DFT results

Mo substituting for Al at the coincidence interface of NiAl(110) with N-terminated wurtzite AlN(000-1) (substituting on the most open Al site, one solute atom per 0.93 nm², matched at 8:11 surface cells, rotated by 12.4°, AlN strained by 3.7% and -2.7%) was studied in r2SCAN meta-GGA (remark: not checked against measurements; an idealized interface, with no sites tried inside the AlN), where its segregation energy from a substitutional site in bulk NiAl (negative if bound) equals 0.16 eV.

the Mo-for-Ni substitution at the coincidence-type interphase boundary between (110)-oriented NiAl and (0001)-oriented Ru (replacing the most compressed Ni, coverage one solute atom per 0.93 nm², 8:15 matching of surface cells, rotation 30°, Ru strain -0.2% and -2.2%) was studied in r2SCAN meta-GGA (remark: not checked against measurements; an idealized interface, with no sites tried inside the Ru), where its segregation energy from a substitutional site in bulk NiAl (negative if bound) equals -0.05 eV.